Relaxed structures from a DFT study of these cases:
- an O vacancy with added N near the interface of SiO2 on Si(001) (model 2)
- an O vacancy near the interface of SiO2 on Si(001) (model 2)

They can include metastable forms and reference structures, such as a clean host or a free molecule. Learned potentials proposed many of the starting structures, and made any amorphous part.

A periodic cell (H6NO83Si167, charge +1), relaxed in r2SCAN:
257
Lattice="12.1738 0 0 0 12.1738 0 0.0833 -0.0539 29.9199" pbc="T T T"
H 12.1 8.17 0.068
Si 9.043 6.946 0.22
Si 7.012 10.745 0.538
Si 4.083 5.239 0.663
O 7.827 7.934 0.672
Si 0.914 0.406 0.813
O 8.57 5.576 0.945
H 3.506 1.225 1.116
Si 10.037 3.006 1.093
O 3.823 6.786 1.064
Si 11.136 7.751 1.1
Si 4.892 1.753 1.213
Si 12.174 4.095 1.22
O 2.017 11.417 1.151
Si 10.887 11.642 1.26
Si 7.286 8.843 1.942
O 2.95 9.091 1.898
Si 6.124 0.048 2.212
Si 8.704 4.584 2.239
Si 1.104 2.33 2.3
Si 4.712 3.75 2.369
Si 3.507 7.64 2.417
Si 9.89 1.145 2.483
Si 12.022 6.061 2.47
Si 10.962 9.653 2.47
Si 2.484 10.559 2.46
Si 6.707 4.265 3.542
Si 5.556 7.992 3.51
Si 7.899 0.66 3.641
Si 8.998 9.189 3.629
Si 4.327 11.493 3.616
Si 2.929 3 3.678
Si 1.76 6.668 3.711
Si 10.24 5.454 3.829
Si 0.6 10.221 3.834
Si 11.614 1.812 3.877
Si 6.096 6.121 4.902
Si 3.646 1.157 4.978
Si 7.273 2.47 5.002
Si 9.603 7.348 5.048
Si 4.903 9.707 5.015
Si 8.455 10.993 5.026
Si 2.361 4.83 5.053
Si 12.185 12.105 5.133
Si 10.937 3.652 5.167
Si 1.187 8.425 5.169
Si 4.253 5.476 6.312
Si 1.858 0.566 6.418
Si 5.448 1.823 6.362
Si 9.072 3.037 6.437
Si 7.817 6.707 6.415
Si 11.46 7.891 6.436
Si 3.063 9.093 6.402
Si 6.662 10.357 6.411
Si 10.297 11.545 6.413
Si 0.583 4.272 6.489
Si 4.841 3.655 7.723
Si 3.639 7.27 7.744
Si 6.049 -0.002 7.754
Si 9.704 1.198 7.774
Si 1.216 2.399 7.774
Si 8.461 4.878 7.777
Si 12.108 6.094 7.818
Si 7.24 8.534 7.78
Si 10.899 9.73 7.786
Si 2.437 10.915 7.772
Si 7.879 0.582 9.114
Si 11.554 1.791 9.128
Si 3.025 3.044 9.124
Si 6.638 4.256 9.135
Si 1.79 6.728 9.123
Si 5.411 7.922 9.137
Si 9.067 9.132 9.138
Si 0.578 10.345 9.119
Si 4.229 11.569 9.132
Si 10.282 5.471 9.159
Si 3.616 1.201 10.502
Si 7.247 2.39 10.459
Si 10.92 3.616 10.473
Si 2.396 4.887 10.457
Si 6.041 6.11 10.485
Si 9.688 7.323 10.495
Si 1.174 8.544 10.511
Si 4.807 9.746 10.508
Si 8.5 10.957 10.51
Si 12.163 12.143 10.522
Si 9.081 2.957 11.794
Si 0.571 4.284 11.809
Si 4.201 5.506 11.837
Si 7.856 6.738 11.843
Si 6.637 10.385 11.826
Si 1.815 0.58 11.901
Si 5.44 1.791 11.859
Si 11.496 7.963 11.863
Si 2.959 9.2 11.899
Si 10.343 11.531 11.895
Si 8.441 4.81 13.052
Si 9.709 1.175 13.232
Si 1.217 2.471 13.156
Si 4.857 3.664 13.15
Si 12.057 6.098 13.156
Si 3.583 7.336 13.195
Si 7.284 8.614 13.187
Si 10.943 9.736 13.345
Si 6.009 12.139 13.262
Si 2.394 10.954 13.395
Si 10.187 5.428 14.429
Si 11.578 1.894 14.499
Si 3.056 3.042 14.517
Si 6.681 4.255 14.493
Si 1.658 6.792 14.509
Si 5.434 7.996 14.486
Si 7.857 0.538 14.581
Si 9.05 9.219 14.667
Si 0.551 10.378 14.818
Si 4.266 11.511 14.768
Si 2.575 5.009 15.693
Si 6.229 6.192 15.732
Si 9.196 7.112 15.725
Si 7.4 2.458 15.823
Si 10.973 3.723 15.851
Si 12.136 0.206 16.023
Si 3.687 1.296 15.978
Si 1.181 8.435 16.149
Si 4.911 9.599 16.144
Si 8.487 11.033 16.156
O 7.716 6.673 16.334
Si 4.203 6.072 17.023
O 10.233 7.197 16.957
Si 0.624 4.596 17.084
Si 10.092 0.338 17.238
Si 5.605 1.994 17.206
Si 9.335 2.644 17.18
Si 1.815 0.908 17.341
Si 3.271 8.285 17.33
Si 6.817 9.972 17.559
Si 11.701 7.379 17.666
N 0.432 6.017 17.917
O 5.421 3.383 18.035
H 2.194 11.962 18.237
O 6.03 0.865 18.285
Si 1.578 2.988 18.52
O 9.076 3.365 18.646
Si 4.364 4.429 18.673
O 10.467 10.08 18.778
O 3.078 8.555 18.939
O 3.019 3.58 19.002
Si 6.03 11.603 19.027
Si 10.596 8.568 19.347
Si 10.634 11.607 19.304
Si 7.485 8.418 19.368
O 6.511 7.098 19.475
O 9.066 7.996 19.459
O 4.537 11.345 19.608
O 0.634 2.948 19.826
O 12.159 11.857 19.826
O 4.984 4.997 20.047
Si 8.97 3.114 20.248
O 7.031 11.65 20.297
O 8.039 1.831 20.52
Si 3.091 8.326 20.549
Si 5.575 6.39 20.617
H 7.191 9.208 20.581
O 9.651 11.885 20.565
O 2.404 0.06 20.833
O 10.426 2.754 20.831
O 11.349 8.723 20.767
Si 8.207 0.303 21.02
O 8.354 4.385 21.036
O 4.325 7.36 20.971
Si 3.71 11.28 20.995
O 1.668 7.756 21.055
Si 0.826 -0.017 21.19
Si 11.986 2.759 21.199
O 3.276 9.754 21.264
Si 0.194 7.896 21.712
O 0.285 1.356 21.838
O 11.727 6.42 21.814
O 6.457 5.977 21.911
O 4.632 11.736 22.231
O 0.087 3.894 22.285
Si 7.416 4.731 22.325
O 0.66 10.988 22.261
H 8.092 0.188 22.475
O 6.593 3.39 22.733
Si 12.012 5.326 22.959
O 0.183 8.644 23.155
Si 0.075 10.217 23.538
O 8.275 5.16 23.629
O 1.171 5.796 23.718
Si 4.634 0.01 23.781
O 4.985 1.578 23.789
O 10.727 10.726 23.773
O 10.832 5.337 24.043
Si 6.146 2.637 24.1
O 3.169 11.902 24.409
O 5.737 11.4 24.647
Si 9.471 4.766 24.654
O 7.388 1.853 24.8
O 9.636 3.155 24.757
O 8.229 10.632 24.775
O 5.604 6.357 24.942
O 0.977 10.516 24.855
O 3.254 5.177 25.003
O 6.343 8.876 24.955
Si 9.754 11.078 25.019
O 5.544 3.748 25.096
O 9.705 0.519 25.236
Si 1.673 5.388 25.186
Si 8.881 1.9 25.44
Si 6.752 10.384 25.358
Si 4.763 5.089 25.493
Si 2.401 10.979 25.484
O 0.979 3.967 25.597
Si 6.057 7.594 25.877
O 3.311 9.7 25.877
O 9.229 5.425 26.114
O 1.312 6.599 26.207
O 10.333 10.159 26.214
O 2.908 2.452 26.581
O 7.388 7.221 26.715
O 0.448 1.547 26.814
Si 1.369 2.905 26.766
O 4.87 7.908 26.929
O 2.159 11.756 26.88
O 8.771 2.215 27.021
O 6.693 10.528 26.991
O 4.741 5.164 27.111
H 3.616 2.664 27.2
Si 8.282 6.007 27.289
Si 3.737 8.991 27.279
O 12.032 8.489 27.498
Si 1.107 7.42 27.59
Si 11.141 9.86 27.569
Si 0.906 0.224 27.666
O 7.308 4.802 27.788
O 2.439 8.287 27.935
O 12.015 11.198 27.856
O 5.42 2.918 28.087
O 1.106 3.693 28.14
Si 5.767 4.51 28.157
O 5.502 0.291 28.257
O 4.418 10.053 28.311
Si 5.832 10.864 28.35
O 9.274 0.141 28.496
Si 8.867 1.71 28.534
O 9.144 6.589 28.538
O 0.92 6.279 28.745
O 10.008 9.777 28.755
Si 5.855 1.67 29.036
O 1.265 0.739 29.168
O 7.448 1.812 29.298
Si 1.293 4.78 29.295
O 9.865 2.638 29.405
O 5.472 5.128 29.615
Si 9.385 11.078 29.575
O 2.864 4.694 29.751

A periodic cell (H6NO83Si167, charge +1), relaxed in r2SCAN:
257
Lattice="12.1738 0 0 0 12.1738 0 0.0833 -0.0539 29.9199" pbc="T T T"
H 12.096 8.17 0.063
Si 9.051 6.95 0.256
Si 7.024 10.744 0.543
Si 4.05 5.226 0.686
O 7.832 7.947 0.668
Si 0.922 0.408 0.827
O 8.563 5.595 0.992
H 3.514 1.208 1.136
Si 10.035 3.005 1.102
O 3.796 6.776 1.068
Si 11.15 7.752 1.112
O 2.031 11.418 1.144
Si 4.898 1.742 1.234
Si 12.169 4.089 1.232
Si 10.9 11.639 1.263
O 2.964 9.09 1.889
Si 7.296 8.845 1.95
Si 6.139 0.041 2.22
Si 1.116 2.33 2.307
Si 8.711 4.576 2.261
Si 4.713 3.742 2.38
Si 3.509 7.639 2.422
Si 9.907 1.142 2.488
Si 12.036 6.059 2.478
Si 10.98 9.653 2.474
Si 2.498 10.557 2.454
Si 6.714 4.253 3.547
Si 5.566 7.985 3.502
Si 7.919 0.648 3.641
Si 9.018 9.177 3.624
Si 4.342 11.481 3.615
Si 2.939 2.989 3.691
Si 1.774 6.664 3.719
Si 10.26 5.441 3.838
Si 0.626 10.213 3.831
Si 11.634 1.799 3.882
Si 6.109 6.113 4.896
Si 3.666 1.145 4.978
Si 7.294 2.46 4.997
Si 9.622 7.338 5.047
Si 4.921 9.696 5.014
Si 8.481 10.98 5.019
Si 2.376 4.824 5.059
Si 0.042 12.091 5.132
Si 10.962 3.638 5.168
Si 1.202 8.421 5.175
Si 4.275 5.467 6.311
Si 1.889 0.543 6.423
Si 5.475 1.808 6.352
Si 9.1 3.017 6.429
Si 7.837 6.688 6.399
Si 11.482 7.873 6.435
Si 3.087 9.08 6.404
Si 6.691 10.341 6.397
Si 10.33 11.517 6.399
Si 0.606 4.251 6.494
Si 6.086 -0.013 7.735
Si 9.738 1.169 7.749
Si 4.869 3.641 7.708
Si 3.668 7.262 7.745
Si 1.243 2.376 7.773
Si 8.489 4.862 7.758
Si 12.13 6.075 7.815
Si 7.266 8.515 7.761
Si 10.921 9.71 7.787
Si 2.474 10.899 7.782
Si 7.926 0.549 9.089
Si 11.576 1.75 9.114
Si 3.063 3.011 9.112
Si 6.674 4.236 9.109
Si 10.306 5.45 9.149
Si 1.822 6.701 9.114
Si 5.455 7.914 9.127
Si 9.089 9.094 9.126
Si 0.606 10.313 9.117
Si 4.291 11.541 9.125
Si 7.291 2.361 10.414
Si 10.934 3.58 10.439
Si 2.445 4.859 10.436
Si 3.656 1.169 10.486
Si 6.098 6.098 10.454
Si 9.724 7.302 10.498
Si 1.223 8.518 10.505
Si 4.876 9.74 10.516
Si 8.504 10.915 10.49
Si 12.165 12.105 10.519
Si 0.6 4.231 11.746
Si 5.507 1.745 11.814
Si 9.099 2.939 11.771
Si 4.279 5.481 11.787
Si 7.9 6.716 11.847
Si 1.843 0.514 11.867
Si 11.55 7.936 11.86
Si 3.04 9.159 11.872
Si 6.699 10.355 11.888
Si 10.325 11.461 11.88
Si 1.229 2.412 13.082
Si 4.97 3.633 13.066
Si 8.493 4.795 13.058
Si 12.152 6.051 13.095
Si 3.709 7.318 13.147
Si 9.615 1.105 13.17
Si 7.395 8.579 13.249
Si 5.991 12.127 13.297
Si 10.983 9.703 13.364
Si 2.395 10.891 13.37
Si 11.532 1.729 14.327
Si 3.154 2.994 14.329
Si 10.284 5.42 14.388
Si 1.816 6.707 14.377
Si 6.743 4.236 14.505
Si 5.546 7.966 14.512
Si 7.799 0.547 14.653
Si 9.182 9.115 14.778
Si 0.595 10.297 14.846
Si 4.196 11.484 14.774
Si 2.692 4.908 15.537
Si 10.887 3.535 15.621
Si 6.421 6.189 15.764
Si 3.558 1.318 15.917
Si 9.49 7.003 15.93
Si 12.092 0.192 15.999
Si 7.28 2.473 15.966
Si 1.164 8.231 16.056
Si 4.871 9.569 16.125
Si 8.488 10.986 16.148
O 7.93 6.569 16.434
Si 0.786 4.028 16.537
Si 4.307 6.047 16.922
Si 1.503 1.607 17.117
Si 10.065 0.298 17.221
Si 9.33 2.609 17.173
Si 5.34 2 17.274
Si 11.64 6.904 17.267
Si 3.255 8.187 17.285
Si 6.768 9.994 17.534
N 0.309 5.375 17.719
O 4.691 3.173 18.214
O 5.826 0.858 18.312
H 1.683 1.368 18.571
O 9.233 3.405 18.632
Si 4.194 4.622 18.705
O 11.42 7.524 18.751
O 10.509 10.016 18.793
O 3.048 8.399 18.908
Si 1.065 4.576 18.952
Si 5.95 11.584 19.012
O 2.618 4.552 19.244
Si 10.6 11.571 19.279
O 8.93 8.023 19.428
Si 7.36 8.5 19.371
O 6.375 7.199 19.508
Si 10.449 8.571 19.498
O 4.501 11.148 19.592
O 12.098 11.87 19.84
O 5.051 4.995 20.015
O 0.233 3.889 20.076
Si 8.953 3.113 20.208
O 7.978 1.843 20.336
O 6.924 11.691 20.3
Si 2.979 8.238 20.521
O 9.552 11.843 20.489
H 7.124 9.291 20.595
O 2.408 0.006 20.716
Si 5.521 6.406 20.65
Si 8.142 0.344 20.94
O 10.328 2.632 20.922
O 1.502 7.695 20.935
O 11.12 8.757 20.948
O 8.342 4.395 20.982
O 4.188 7.266 21.023
Si 3.651 11.171 20.964
Si 0.848 0.121 21.103
O 3.117 9.672 21.234
Si 11.839 2.985 21.309
O 0.539 1.662 21.486
Si 0.107 7.948 21.745
O 6.455 5.996 21.908
O 11.643 6.475 21.963
O 4.549 11.61 22.221
Si 7.434 4.752 22.299
H 8.071 0.329 22.402
O 0.6 11.334 22.352
O 11.91 3.898 22.608
O 6.631 3.405 22.713
Si 11.91 5.416 23.148
O 0.327 8.82 23.091
Si 0.095 10.37 23.532
O 8.338 5.189 23.565
Si 4.642 -0.033 23.746
O 5.067 1.516 23.663
O 1.168 5.81 23.746
O 10.711 10.737 23.771
Si 6.167 2.616 24.056
O 10.806 5.545 24.297
O 3.192 11.964 24.439
O 5.731 11.34 24.61
Si 9.433 4.826 24.711
O 7.414 1.87 24.782
O 9.643 3.215 24.776
O 8.23 10.659 24.779
O 0.969 10.637 24.87
O 5.499 3.692 25.048
O 3.283 5.219 24.976
O 5.686 6.301 24.969
O 6.391 8.836 24.983
Si 9.753 11.107 25.024
O 9.725 0.554 25.215
Si 1.706 5.402 25.207
Si 8.9 1.934 25.439
Si 6.761 10.363 25.36
Si 4.782 5.057 25.487
Si 2.408 11.046 25.507
O 1.01 3.977 25.595
Si 6.043 7.57 25.91
O 3.278 9.734 25.878
O 9.074 5.434 26.151
O 1.339 6.607 26.226
O 10.335 10.196 26.22
O 2.924 2.511 26.581
O 0.456 1.557 26.816
Si 1.375 2.918 26.776
O 7.299 7.233 26.869
O 4.774 7.876 26.857
O 2.191 11.804 26.914
O 8.779 2.224 27.02
O 6.691 10.531 26.986
O 4.743 5.122 27.102
H 3.609 2.591 27.254
Si 3.703 8.999 27.268
Si 8.212 6.006 27.381
O 12.013 8.488 27.483
Si 1.094 7.43 27.605
Si 11.143 9.872 27.57
Si 0.911 0.242 27.684
O 7.282 4.77 27.873
O 12.04 11.196 27.856
O 2.407 8.322 27.951
O 5.384 2.888 28.109
O 1.077 3.705 28.14
Si 5.731 4.477 28.189
O 5.487 0.27 28.27
O 4.434 10.02 28.302
Si 5.838 10.847 28.358
O 9.287 0.148 28.495
Si 8.867 1.714 28.536
O 9.147 6.568 28.578
O 0.908 6.285 28.753
O 10.013 9.786 28.755
Si 5.846 1.644 29.055
O 1.258 0.763 29.182
O 7.441 1.8 29.285
Si 1.27 4.782 29.307
O 9.854 2.647 29.411
O 5.428 5.117 29.629
Si 9.392 11.087 29.58
O 2.838 4.681 29.762

A periodic cell (H6NO83Si167, charge +2, net moment 1 μB), relaxed in r2SCAN:
257
Lattice="12.1738 0 0 0 12.1738 0 0.0833 -0.0539 29.9199" pbc="T T T"
H 12.138 8.171 0.071
Si 9.072 6.929 0.202
Si 7.016 10.732 0.522
Si 4.113 5.235 0.662
O 7.86 7.911 0.677
Si 0.934 0.389 0.809
O 8.613 5.554 0.929
H 3.526 1.216 1.128
Si 10.069 2.988 1.085
O 3.87 6.783 1.073
Si 11.165 7.737 1.088
Si 4.913 1.744 1.21
Si 0.032 4.079 1.21
O 2.036 11.403 1.159
Si 10.904 11.625 1.255
Si 7.313 8.833 1.927
O 2.975 9.078 1.913
Si 6.147 0.034 2.203
Si 8.738 4.569 2.228
Si 1.135 2.317 2.294
Si 4.74 3.74 2.365
Si 3.542 7.63 2.422
Si 9.918 1.127 2.485
Si 12.056 6.047 2.459
Si 10.985 9.633 2.463
Si 2.508 10.548 2.464
Si 6.739 4.251 3.533
Si 5.594 7.982 3.521
Si 7.925 0.642 3.637
Si 9.021 9.172 3.63
Si 4.359 11.483 3.619
Si 2.962 2.984 3.674
Si 1.787 6.648 3.714
Si 10.276 5.437 3.823
Si 0.619 10.205 3.84
Si 11.647 1.798 3.871
Si 6.134 6.104 4.898
Si 3.681 1.145 4.981
Si 7.307 2.457 4.994
Si 9.638 7.328 5.041
Si 4.935 9.694 5.019
Si 8.486 10.976 5.025
Si 2.399 4.811 5.053
Si 0.041 12.088 5.136
Si 10.978 3.637 5.163
Si 1.221 8.405 5.169
Si 4.291 5.463 6.313
Si 1.894 0.552 6.419
Si 5.487 1.814 6.357
Si 9.109 3.02 6.426
Si 7.851 6.689 6.415
Si 11.489 7.872 6.44
Si 3.095 9.079 6.412
Si 6.698 10.349 6.418
Si 10.329 11.527 6.415
Si 0.62 4.256 6.491
Si 4.887 3.643 7.721
Si 6.089 -0.005 7.757
Si 9.737 1.181 7.771
Si 1.258 2.383 7.777
Si 8.508 4.859 7.768
Si 12.15 6.074 7.821
Si 3.678 7.25 7.75
Si 7.275 8.515 7.776
Si 10.934 9.709 7.79
Si 2.475 10.9 7.782
Si 7.918 0.576 9.122
Si 11.586 1.773 9.119
Si 3.071 3.032 9.12
Si 6.687 4.24 9.13
Si 1.828 6.708 9.131
Si 5.452 7.907 9.144
Si 9.098 9.113 9.138
Si 0.617 10.325 9.124
Si 4.279 11.563 9.135
Si 10.316 5.454 9.159
Si 3.666 1.197 10.502
Si 7.292 2.388 10.475
Si 10.955 3.592 10.467
Si 2.446 4.863 10.461
Si 6.104 6.088 10.48
Si 9.728 7.305 10.498
Si 1.22 8.521 10.52
Si 4.86 9.735 10.512
Si 8.525 10.936 10.506
Si 12.194 12.126 10.516
Si 9.124 2.957 11.82
Si 0.604 4.245 11.796
Si 4.269 5.476 11.824
Si 1.855 0.572 11.878
Si 5.486 1.788 11.876
Si 7.904 6.73 11.861
Si 11.535 7.944 11.863
Si 3.02 9.184 11.893
Si 6.684 10.37 11.852
Si 10.365 11.505 11.877
Si 8.5 4.82 13.094
Si 12.118 6.063 13.129
Si 9.721 1.136 13.221
Si 1.249 2.437 13.154
Si 4.907 3.66 13.18
Si 3.7 7.319 13.161
Si 7.351 8.594 13.227
Si 10.979 9.725 13.333
Si 6.038 12.128 13.275
Si 2.429 10.953 13.36
Si 1.775 6.741 14.393
Si 11.599 1.802 14.472
Si 3.08 3.031 14.517
Si 6.738 4.265 14.538
Si 10.277 5.418 14.469
Si 5.51 7.976 14.528
Si 7.88 0.519 14.605
Si 9.127 9.198 14.709
Si 0.592 10.377 14.771
Si 4.271 11.509 14.755
Si 2.59 4.996 15.684
Si 10.973 3.612 15.794
Si 6.358 6.204 15.816
Si 9.39 7.12 15.823
Si 7.414 2.443 15.85
Si 12.138 0.151 16.046
Si 3.674 1.278 15.978
Si 1.206 8.382 15.952
Si 4.874 9.595 16.13
Si 8.484 10.996 16.184
O 7.876 6.661 16.41
Si 0.596 4.538 16.999
Si 4.23 6.049 17.038
Si 11.509 7.36 17.119
Si 5.582 1.992 17.205
Si 9.351 2.609 17.21
Si 10.098 0.27 17.297
Si 3.23 8.247 17.294
Si 1.798 0.904 17.352
N 12.193 5.955 17.646
Si 6.752 9.969 17.569
O 5.343 3.355 18.057
H 2.172 11.954 18.244
O 6.042 0.857 18.254
O 11.227 8.438 18.292
Si 1.483 2.992 18.518
O 9.112 3.404 18.64
Si 4.29 4.4 18.706
O 3.018 8.546 18.888
O 2.921 3.584 19.017
Si 6.028 11.625 19.048
O 8.853 7.821 19.341
Si 7.301 8.371 19.345
O 9.72 10.231 19.366
O 6.269 7.109 19.484
Si 10.207 8.708 19.502
Si 10.429 11.681 19.489
O 4.527 11.391 19.617
O 0.48 2.925 19.78
O 12.013 11.645 19.881
O 4.887 4.941 20.098
Si 8.893 3.254 20.251
O 7.067 11.734 20.287
O 7.858 2.04 20.5
Si 2.953 8.335 20.502
H 7.113 9.184 20.567
O 9.637 0.193 20.72
Si 5.396 6.37 20.661
O 2.304 0.026 20.766
O 10.315 2.931 20.937
O 1.465 7.883 20.923
O 11.02 8.591 20.871
O 8.243 4.544 20.984
O 4.094 7.281 20.983
Si 3.64 11.288 20.967
Si 8.087 0.542 21.065
Si 11.893 2.754 21.197
O 3.242 9.748 21.208
Si 0.737 12.089 21.177
Si 12.211 7.868 21.686
O 0.143 1.3 21.751
O 11.735 6.334 21.786
O 6.314 6.015 21.949
O 4.533 11.756 22.216
O 0.152 3.827 22.3
Si 7.346 4.807 22.326
O 0.671 10.969 22.308
H 7.875 0.434 22.508
O 6.592 3.431 22.762
Si 12.029 5.266 22.949
O 0.096 8.608 23.135
O 8.258 5.236 23.596
Si 12.224 10.175 23.554
O 1.169 5.776 23.717
Si 4.588 0.019 23.768
O 4.963 1.584 23.762
O 10.716 10.726 23.784
O 10.831 5.284 24.014
Si 6.12 2.643 24.103
O 3.134 11.906 24.421
Si 9.441 4.782 24.615
O 5.707 11.392 24.6
O 9.553 3.167 24.723
O 7.337 1.84 24.827
O 8.208 10.64 24.757
O 6.326 8.874 24.943
O 0.97 10.438 24.868
O 3.248 5.198 25.025
O 5.619 6.347 24.96
Si 9.73 11.085 25.016
O 5.507 3.737 25.112
O 9.677 0.527 25.226
Si 1.663 5.385 25.189
Si 6.726 10.39 25.326
Si 8.843 1.904 25.433
Si 4.756 5.094 25.509
Si 2.386 10.95 25.482
O 0.987 3.957 25.605
Si 6.061 7.599 25.88
O 3.328 9.692 25.87
O 9.226 5.446 26.081
O 1.284 6.598 26.2
O 10.303 10.169 26.221
O 2.911 2.399 26.581
O 7.399 7.245 26.719
O 0.449 1.538 26.821
Si 1.383 2.888 26.763
O 4.877 7.904 26.939
O 2.137 11.717 26.881
O 8.775 2.217 27.02
O 6.668 10.542 26.962
H 3.638 2.679 27.146
O 4.737 5.163 27.129
Si 8.292 6.02 27.267
Si 3.738 8.985 27.276
O 12.021 8.488 27.499
Si 1.099 7.42 27.582
Si 11.128 9.857 27.562
Si 0.899 0.209 27.665
O 7.319 4.814 27.769
O 2.433 8.284 27.924
O 11.993 11.197 27.866
O 5.444 2.918 28.084
O 1.148 3.681 28.142
Si 5.785 4.511 28.153
O 5.502 0.29 28.263
O 4.412 10.05 28.314
Si 5.823 10.863 28.33
O 9.281 0.132 28.496
Si 8.877 1.703 28.528
O 9.164 6.583 28.521
O 0.925 6.274 28.741
O 10.003 9.76 28.76
Si 5.87 1.669 29.031
O 1.276 0.719 29.167
O 7.463 1.802 29.303
Si 1.318 4.78 29.285
O 9.886 2.619 29.404
O 5.504 5.117 29.621
Si 9.39 11.068 29.569
O 2.884 4.709 29.761
